Computed values

Within r2SCAN, Nb8 Ni3 Ru1 (C2/m) (-3% biaxial strain in the (001) plane) is found to have a density of electronic states g(E) within roughly 0.4 eV on either side of the Fermi level of 0.949 states/eV per atom, a strain energy per atom of 23.03 meV per atom and a ⟨σ_∥⟩ (tension positive) of -7.874 GPa.
Au1 Zn1 (Pmma) was studied in LDA, where its density of electronic states g(E) within roughly 0.4 eV on either side of the Fermi level equals 0.236 states/eV per atom.
Within PBEsol, Ca3 Ge2 Mg3 O2 (Fmm2) is found to have a density of electronic states g(E) within roughly 0.4 eV on either side of the Fermi level of 0.109 states/eV per atom, a shear modulus (VRH average) of 48.18 GPa, an E_VRH of 116.3 GPa, a largest normal-mode wavenumber at the simulation cell's Brillouin-zone center of 426.9 cm-1, a formation energy referenced to the Imma phases of Ca3GeO and Mg3GeO of 10.30 meV per atom and a Hill-averaged Poisson ratio of 0.208.
Cd1 La1 (R-3m) was studied in PBEsol, where its density of electronic states g(E) within roughly 0.4 eV on either side of the Fermi level equals 1.076 states/eV per atom, its shear modulus (VRH average) equals 18.81 GPa, its E_VRH equals 50.18 GPa, its elastic stiffness c11 equals 89.35 GPa, its elastic stiffness c12 equals 35.98 GPa and its elastic stiffness c13 equals 26.09 GPa.
Within PBEsol, NiAs-type CoS (P63/mmc) is found to have a density of electronic states g(E) within roughly 0.4 eV on either side of the Fermi level of 0.778 states/eV per atom and a largest normal-mode wavenumber at the simulation cell's Brillouin-zone center of 407.8 cm-1.
SnTaNbS4O2 (Cm) was studied in LDA, where its density of electronic states g(E) within roughly 0.4 eV on either side of the Fermi level equals 0.259 states/eV per atom.
AgPt (P4/nmm) (2 + 2 superlattice) was studied in MS-B86bl, where its density of electronic states g(E) within roughly 0.4 eV on either side of the Fermi level equals 0.797 states/eV per atom.
B1 Cu1 Rh2 Sc1 (P4/mmm) was studied in PBEsol, where its density of electronic states g(E) within roughly 0.4 eV on either side of the Fermi level equals 0.362 states/eV per atom and its largest normal-mode wavenumber at the simulation cell's Brillouin-zone center equals 712.3 cm-1.
Co2 Mo1 Ti3 (P4/mmm) was studied in MS-B86bl, where its density of electronic states g(E) within roughly 0.4 eV on either side of the Fermi level equals 0.899 states/eV per atom.
Within LDA, L12 CrPd3 is found to have a density of electronic states g(E) within roughly 0.4 eV on either side of the Fermi level of 1.132 states/eV per atom and a highest spin moment of any atom of 2.709 μ_B.
Within MS-B86bl, Ag1 Ba2 Ca6 Zn3 (I4mm) is found to have a density of electronic states g(E) within roughly 0.4 eV on either side of the Fermi level of 0.843 states/eV per atom.
Within WC, La6 O2 Sn3 (I4/mmm) is found to have a density of electronic states g(E) within roughly 0.4 eV on either side of the Fermi level of 0.579 states/eV per atom.
Within r2SCAN, ordered Mg0.25Zn1.75Si (P-43m) (remark: doubtful) is found to have a density of electronic states g(E) within roughly 0.4 eV on either side of the Fermi level of 0.204 states/eV per atom.
Within r2SCAN, Ga1 Hf3 Ni6 Zn2 (Immm) is found to have a density of electronic states g(E) within roughly 0.4 eV on either side of the Fermi level of 0.636 states/eV per atom.
P3 Sc6 Se2 Te1 (C2/m) (on the lattice of Sc6As3TeSe2) was studied in PBEsol, where its density of electronic states g(E) within roughly 0.4 eV on either side of the Fermi level equals 0.424 states/eV per atom.
Ge1 Pd4 (P2/m) was studied in LDA, where its density of electronic states g(E) within roughly 0.4 eV on either side of the Fermi level equals 0.532 states/eV per atom.